First-principles data

Calculations on LaScO2S in P4mm, No. 99 with hybrid DFT (HSE06) yield a calculated least direct gap of 4.77 eV and a calculated band gap with spin-orbit coupling of 4.30 eV. With DFT (r2SCAN), we obtain for TiPdPtGa in I-4m2, No. 119 a magnetisation of 0.18 T and a spin polarisation at Fermi level of 42 %. Calculations on Cs2SbBr6Cl in Fm-3m, No. 225 with r2SCAN+rVV10 yield a formation energy of -1.18 eV per atom. Calculations on Sc6Co2Te in Immm, No. 71 with DFT (r2SCAN) yield an electrons per atom (filled shells, Sc 3d) of 1.9, a band centre from the Fermi level (filled shells, Sc 3d) of -1.55 eV, an electrons per atom (filled shells, Co 3d) of 8.0, a band centre from the Fermi level (filled shells, Co 3d) of -1.99 eV, an electrons per atom (filled shells, Te 5s) of 1.7 and a band centre from the Fermi level (filled shells, Te 5s) of -13.16 eV. Calculations on W3Fe in Cmmm, No. 65 with DFT (r2SCAN) yield a nearest neighbours (W–Fe) of 2.61 Å and a nearest neighbours (W–W) of 2.70 Å. Calculations on CaZnAsF in P4/nmm, No. 129 with r2SCAN shifted to the HSE06 gap yield a refractive index at long wavelengths of 2.74, an electronic permittivity of 7.50, a refractive index at 589 nm of 3.01, a birefringence at long wavelengths of 0.213, a birefringence at 589 nm of 0.337 and an onset of direct absorption at 1 per μm of 2.79 eV. Calculations on SrMg3Ir in Pm-3m, No. 221 with DFT (r2SCAN) yield a colour CIELAB (L*) of 69, a colour CIELAB (a*) of 2, a colour CIELAB (b*) of -9 and a colour CIELAB (C*) of 9. Calculations on LaPd2Si3 in I4/mmm, No. 139 with DFT (r2SCAN) yield a resistivity times mean free path along worst axis of 36.4 ×10⁻¹⁶ Ω m². With DFT (r2SCAN), we obtain for LaHfN2 in R-3m, No. 166 an electrons per atom (filled shells, N 2p) of 4.1 and a band centre from the Fermi level (filled shells, N 2p) of -3.75 eV. Calculations on RbLiBeTe2 in I-4m2, No. 119 with hybrid DFT (HSE06) yield a calculated band gap of 2.88 eV. With DFT (r2SCAN), we obtain for Mg4Pt5Al in P4/mmm, No. 123 a plasma frequency of 5.86 eV, a rms Fermi velocity of 8.41 ×10⁵ m/s, a resistivity times mean free path of 14.0 ×10⁻¹⁶ Ω m², a lowest plasma frequency of 5.82 eV, a highest plasma frequency of 5.92 eV and a resistivity times mean free path along best axis of 13.6 ×10⁻¹⁶ Ω m². With DFT (r2SCAN), we obtain for Ru2TaSn in I4/mmm, No. 139 a volume of 16.1 Å³ per atom. With DFT (r2SCAN), we obtain for BaSrRh4Sn2 in P-6m2, No. 187 a quadrupole coupling size (Sr) of 71.4 MHz, a highest NQR line (Sr) of 11.9 MHz, a field gradient Vzz (Sn) of 19.7 ×10²¹ V/m² and a field gradient's asymmetry (Sn) of 0.00. With r2SCAN with spin–orbit coupling, we obtain for Mg3SnTe4 in P2/c a valence spin splitting of 0.00 meV, a valence spin splitting coefficient α of 0.00 eV Å, a conduction spin splitting of 0.00 meV and a conduction spin splitting coefficient α of 0.00 eV Å. With DFT (r2SCAN), we obtain for CuMg2InS4 in I-42m, No. 121 a mean electron effective mass of 0.25 electron masses. Calculations on Ac2MgVO6 in R-3, No. 148 with r2SCAN+U yield a mean Bader charge (Mg) of 1.75 e, a mean Bader charge (Ac) of 2.27 e, a mean Bader charge (V) of 2.20 e and a mean Bader charge (O) of -1.42 e. Calculations on Mg2Zn3Ga2 in C2/m, No. 12 with DFT (r2SCAN) yield a bulk modulus of 64 GPa. With r2SCAN+rVV10, we obtain for C18H24CuN6O10 in P-1, No. 2 a hole mass (at 2° from a) of 27 m_e. Calculations on NaCa3Mg3FeSi8O24 in P2, No. 3 with r2SCAN+U yield a mean Bader basin volume (Na) of 8.0 Å³, a mean Bader basin volume (Ca) of 11.6 Å³, a mean Bader basin volume (Mg) of 4.5 Å³, a mean Bader basin volume (Fe) of 7.6 Å³, a mean Bader basin volume (Si) of 2.8 Å³ and a mean Bader basin volume (O) of 14.6 Å³. Calculations on BaGa2Te2S2 in Cccm with r2SCAN+rVV10 yield an energy above hull of 49 meV/atom, a cohesive energy of 3.90 eV/atom, a density of 4.58 g/cm³ and a formation energy with spin-orbit coupling of -1.117 eV/atom. Calculations on C8H8Br2CdN2S2 in P-1 with r2SCAN+rVV10 yield an electron density of states mass of 4.3 m_e, an effective density of conduction states at 300 K of 2.2e+20 per cm³, a distance to the next conduction band of 0.09 eV, a hole mass of 6.3 m_e, a hole density of states mass of 6.9 m_e and an effective density of valence states at 300 K of 4.6e+20 per cm³. With DFT (r2SCAN), we obtain for LiEuGdS3 in C2/m, No. 12 an electrons per atom (filled shells, Eu 5d) of 1.4, an electrons per atom (filled shells, Eu 4f) of 6.9, a band centre from the Fermi level (filled shells, Eu 4f) of -0.15 eV, an electrons per atom (filled shells, Gd 5d) of 1.9, an electrons per atom (filled shells, Gd 4f) of 7.1 and a band centre from the Fermi level (filled shells, Gd 4f) of -5.99 eV. With DFT (r2SCAN), we obtain for TaNb3C4 in Cmmm an absorption of a small sphere in water (400 to 700 nm) of 22 μm²/μm³ and an absorption of a small sphere in water (700 to 1350 nm) of 5.5 μm²/μm³. Calculations on ScCo6As4 in P-6m2, No. 187 with DFT (r2SCAN) yield an electrons per atom (filled shells, Sc 3d) of 2.0, a band centre from the Fermi level (filled shells, Sc 3d) of -2.91 eV, an electrons per atom (filled shells, Co 3d) of 7.9, a band centre from the Fermi level (filled shells, Co 3d) of -2.06 eV, an electrons per atom (filled shells, As 4s) of 1.6 and a band centre from the Fermi level (filled shells, As 4s) of -12.61 eV. With r2SCAN+rVV10, we obtain for AmIF in P4/nmm, No. 129 a largest spin moment within a sphere of 6.29 μB. With hybrid DFT (HSE06), we obtain for Ca4PS2Br in P2/m, No. 10 a calculated band gap of 1.52 eV. With DFT (r2SCAN), we obtain for Ca2NiPd3 in R-3m, No. 166 a mean Bader basin volume (Ca) of 13.2 Å³, a mean Bader basin volume (Ni) of 16.1 Å³ and a mean Bader basin volume (Pd) of 21.5 Å³. With r2SCAN+rVV10, we obtain for C11H19NO in P21, No. 4 an electrons per atom (filled shells, N 2p) of 4.1 and a band centre from the valence band top (filled shells, N 2p) of -4.57 eV. Calculations on KCr2HfO8 in C2/m, No. 12 with r2SCAN+U yield a formation energy of -2.33 eV per atom. Calculations on YMnNiP2 in I-4m2 with DFT (r2SCAN) yield a volume of 14.8 Å³ per atom. With r2SCAN+rVV10, we obtain for C12H10Br2N2Zn in P-1, No. 2 an elastic constant (C24) of 0.2 GPa, an elastic constant (C25) of -0.8 GPa, an elastic constant (C26) of -2.2 GPa, an elastic constant (C34) of -1.7 GPa, an elastic constant (C35) of -5.9 GPa and an elastic constant (C36) of -1.6 GPa. With hybrid DFT (HSE06), we obtain for K3NaHf2Se6 in C2/m a calculated least direct gap of 2.85 eV, a calculated band gap with spin-orbit coupling of 2.43 eV and a calculated least direct gap with spin-orbit coupling of 2.80 eV.